Simulation summary

Compound & Symmetry & System & Functional & Isotropic average of κl at 300 K in the absence of isotopic disorder (HSE06 Boltzmann transport calculation) [W m-1 K-1] & Four-phonon scattering fraction for heat-carrying phonons at 300 K (BTE, HSE06) [%] & Phonon mean free path at which the normalized cumulative κL reaches 0.5 (BTE with HSE06, T = 300 K) [nm] \\
\hline
boron nitride & #186 & temperature: 300, grain: 2 & HSE & 83.12 & 10.2 & 297.3 \\